Calculated properties

According to LDA + Landauer transport, the Σ13 (510)[001] symmetric tilt grain boundary in fluorite CoSi2 (remark: the same calculation in r2SCAN missed its lab check on pure metals' clean boundaries; its magnetic state is unsure) has a spin-up areal resistance of 2.89 fΩ m² and a spin-down RA product of 2.89 fΩ m².
At the r2SCAN+rVV10 level, the reaction O-H* + Si2H6 → O-SiH3* + SiH4 (first ligand exchange) on OH-terminated α-Al2O3(0001) with a bridging-OH coverage of 15.3 per nm² (surface supercell of 1.37 nm²) (remark: this method missed its lab check on barriers; a lower path may exist) shows an activation barrier relative to the adsorbed state of 1.51 eV, a TS energy vs. separated reactants of 1.12 eV, an energy barrier of the reverse surface reaction, from adsorbed products of 0.82 eV and an overall activation energy, largest rise from any state to a later one, with desorption included of 1.51 eV.
According to r2SCAN+rVV10//rev-vdW-DF2, the surface reaction cyclo[C(CH3)(NCH3)N(CH3)Si](a) → SiC(CH3)(NCH3)2(a) on the Ru(10-11) facet (remark: not checked against measurements; a pose with a barely broken bond is lower) has a surface reaction energy ΔE, each adsorbate in its own cell of 0.63 eV.
At the optB88-vdW//rev-vdW-DF2 level, decomposition of adsorbed CH2CH to adsorbed CH2 and adsorbed CH on the Mo(321) surface (remark: the same calculation in rev-vdW-DF2 missed its lab check; the barrier may be too low, as DFT didn't follow the whole path) shows an activation energy (E_a) relative to the adsorbed reactant state of 0.77 eV.
At the r2SCAN + T-matrix and Boltzmann transport level, W on Al's site in wurtzite AlN in P63mc (charge +3, no free-carrier scattering, averaged over directions) (remark: this method missed its lab check on dopants that give free carriers; the defect's scattering is probably a little low; rough, as it's largely extrapolated to long waves) shows a lattice thermal conductivity at 300 K for a defect concentration of 1 × 10²¹ cm⁻³ of 23.0 W/m-K.
At the scalar-relativistic PBE0 level, a free pair of neutral chlorine atoms (energies in the center-of-mass system, collision at zero impact parameter, lowest state found) (remark: not checked against measurements) shows a r_min at 1000 eV of 0.4397 angstrom and a r_min at 3000 eV of 0.2782 angstrom.
At the optB88-vdW//rev-vdW-DF2 level, CH3 on HfN(100) with mixed Hf/N termination (A = 1.03 nm²) (remark: not checked against measurements) shows an integral adsorption energy per adsorbate at 1.0 nm⁻² (negative if bound) of -2.55 eV, an integral adsorption energy per adsorbate at 2.9 nm⁻² (negative if bound) of -2.56 eV, an integral adsorption energy per adsorbate at 4.9 nm⁻² (negative if bound) of -2.57 eV, an integral adsorption energy per adsorbate at 5.8 nm⁻² (negative if bound) of -2.50 eV, an integral adsorption energy per adsorbate at 7.8 nm⁻² (negative if bound) of -2.39 eV and an integral adsorption energy per adsorbate at 8.8 nm⁻² (negative if bound) of -2.32 eV.
According to harmonic transition-state theory on optB88-vdW//rev-vdW-DF2, the reaction cyclo[CH2CH2CH2CH2CH2CH]* → cyclo[CH2CH2CH2CH2CHCH]* + H* on Si-terminated C54-TiSi2(111) (remark: the same calculation in rev-vdW-DF2 missed its lab check on barriers) has a log10 of the forward rate constant in s⁻¹ at 200 °C of -0.9, a log10 of the forward rate constant in s⁻¹ at 300 °C of 1.4, a log10 of the forward rate constant in s⁻¹ at 400 °C of 3.1 and a log10 of the reverse reaction rate per site in s⁻¹ at unit coverages and 300 °C of 4.3.